Calculated properties

## rhombohedral AgNCO in R3m
vdW-DF-cx results
remark: doubtful: it relaxed to a cell whose proportions differ from the given one's by over 8%
average electron effective mass: 0.63 m_0

## orthorhombic RbMg3CdP3 in Pmm2
WC results
average electron effective mass: 0.37 m_0

## C20H17N3O3 in P1
rVV10 results
remark: doubtful
average electron effective mass: 4.44 m_0

## LiLuNiPb in F-43m, +1% biaxial strain in the (001) plane
rev-vdW-DF2 results
remark: doubtful: the gap is so narrow that the bands may be inverted
average electron effective mass: 0.65 m_0

## triclinic C9H11ClN2O in P-1, under 2 GPa pressure
r2SCAN+D3(BJ) results
remark: doubtful
average electron effective mass: 4.89 m_0

## MgZn5S3Te3 in P3m1, +1.5% uniaxial strain along [11-20], other dimensions held
DFT-LDA results
remark: doubtful: the gap is so narrow that the bands may be inverted
average electron effective mass: 0.11 m_0

## rhombohedral CsRb2Ag3As2 in R-3m, (0001) plane strained biaxially by -4.5%, remaining dimensions unchanged
LAK results
average electron effective mass: 0.29 m_0

## orthorhombic Lu2Cu2SrPbS6 in Amm2, under uniaxial strain of +0.75% in the [100] direction
r2SCAN meta-GGA results
average electron effective mass: 0.65 m_0

## cubic Cs3SF in Pm-3m
DFT-LDA results
average electron effective mass: 0.25 m_0

## tetragonal Zn3Mg2S4Se in I-4m2
GGA-PBEsol results
average electron effective mass: 0.19 m_0

## monoclinic C2N2O6S2 in C2/c, under 4.5 GPa pressure
HSE06+D3(BJ) results
average electron effective mass: 2.99 m_0

## monoclinic Sc2Ga4AlInO12 in C2, under uniaxial strain of -1% in the [100] direction
GLLB-SC results
remark: doubtful: the differences between the cells may be largely numerical noise or rounding
average electron effective mass: 0.40 m_0